First-principles data

r2SCAN+rVV10 gives orthorhombic YAcS₃ (Pnma) an E_f of -2.52 eV/atom. DFT-r2SCAN predicts that cubic IrInSn (F-43m) has an E_f of -0.29 eV/atom.